First-principles data

Formula  System  Method  Remark  W-W bond length (min) [Å]  Length of the longest tungsten–tungsten bond [Å]  Length of the W-F bond to the adsorbed species [Å]
bare W(110) slab  surface W atom (bonded to 10 W, and to F of the adsorbate; level with the adsorbate-free surface's top heavy atom; one of 5 alike) beside reacted SF4 (split into S (on W) and 4 × F (on W)), adsorbed at a surface density of 0.88 × 10¹⁴ per cm²  r2SCAN+rVV10  other products may be lower  2.60  3.22  2.11